| Compound | System | Theory | Remark | Core-level Si 2p binding-energy shift (relative to the mean line inside the Si without the defect) [eV] |
|---|---|---|---|---|
| SiO2 on Si(001) (model 3) | Si atom (bonded to 1 O at 1.61 Å, 1 S at 2.12 Å and 2 Si at 2.29 to 2.30 Å; bonded to the added S; 2.7 Å into the Si from the interface) at a regular Si-Si bond with added S (charge 0; 1.5 Å into the Si from the interface) in a stack | r²SCAN ΔSCF on HSE06 geometries | atoms' shifts narrowly missed their lab check; one small model of the interface; the frozen core made Si's shifts 12% too large in test molecules | 1.13 |